DFT results

crystal  system  theory  remark  result
dehydrated surface of amorphous SiO2 with strained, exposed silicon sites and free OH groups at 1.4 nm⁻²  band of the O-H stretch of OH bonded to Si (one mode per cell) at the reacting site before the step O-H* + SiMe3(NMe2) → O-SiMe3* + HNMe2, 1.5 nm² cell  rev-vdW-DF2  such values missed their lab check in r2SCAN+rVV10; one small patch, and a learned potential made the glass  harmonic vibrational wavenumber ν̃ 3715 cm⁻¹
otherwise H-saturated Si(110) surface  band of the bend of SiH bonded to three Si (2 modes per cell) at the reacting site after the step GeH4(g) → GeH3* + H* (at two bonded surface atoms (bare Si and bare Si)), 1.3 nm² cell  rev-vdW-DF2  the product may have lower forms  mean harmonic wavenumber weighted by IR intensity 611 cm⁻¹
GaN(0001), with OH on three in four of the top Ga atoms and H2O on the rest  band of the O-H stretch of hydrogen-bonded OH2 bonded to Ga (the highest in wavenumber of 5 such; one mode per cell), 1.0 nm² cell  GGA-PBEsol  the slab has an unscreened polarization field  harmonic vibrational wavenumber ν̃ 2814 cm⁻¹
diamond(111) with each topmost C atom bonded to one H atom  band of the C-H stretch of CH bonded to three C (3 modes per cell) at the reacting site after the step C-H* + SiMe3(NMe2) → C-SiMe3* + HNMe2, 0.9 nm² cell  r²SCAN+rVV10  the product may have lower forms  mean harmonic wavenumber weighted by IR intensity 3131 cm⁻¹; Morse estimate of the anharmonic vibrational wave number 3012 cm⁻¹; harmonic frequency with H replaced by D 2297 cm⁻¹